[r2SCAN] strontium thioaluminate (SrAl2S4) (space group Fddd, no. 70), at 600 K: median MFP of heat-carrying phonons = 24 nm, median speed of heat-carrying phonons = 2.8 km s⁻¹, median relaxation time of heat-carrying phonons = 7.7 ps
[r2SCAN+rVV10] CuPS4 (space group C2/c, no. 15), at 300 K: median MFP of heat-carrying phonons = 11 nm, median speed of heat-carrying phonons = 4.0 km s⁻¹, median relaxation time of heat-carrying phonons = 2.6 ps
[r2SCAN] AlInZn3O6 (space group R3m, no. 160), at 300 K: median MFP of heat-carrying phonons = 130 nm, median speed of heat-carrying phonons = 3.0 km s⁻¹, median relaxation time of heat-carrying phonons = 43 ps
[r2SCAN] bcc iron, at 300 K: median MFP of heat-carrying phonons = 61 nm, median speed of heat-carrying phonons = 2.9 km s⁻¹, median relaxation time of heat-carrying phonons = 14 ps
[r2SCAN+rVV10] P2TeO7 (space group P-1), at 300 K: median MFP of heat-carrying phonons = 8.8 nm, median speed of heat-carrying phonons = 2.4 km s⁻¹, median relaxation time of heat-carrying phonons = 3.6 ps
[r2SCAN] PtCaSr3O6 (space group R-3c, no. 167), at 300 K: median MFP of heat-carrying phonons = 26 nm, median speed of heat-carrying phonons = 2.9 km s⁻¹, median relaxation time of heat-carrying phonons = 7.6 ps
[r2SCAN+U] AlFeCu2O4 (space group P-3m1, no. 164), at 600 K: median MFP of heat-carrying phonons = 33 nm, median speed of heat-carrying phonons = 4.0 km s⁻¹, median relaxation time of heat-carrying phonons = 7.9 ps
[r2SCAN] calcium nitride bromide (Ca2NBr) (space group R-3m, no. 166), at 300 K: median MFP of heat-carrying phonons = 14 nm, median speed of heat-carrying phonons = 2.9 km s⁻¹, median relaxation time of heat-carrying phonons = 5.9 ps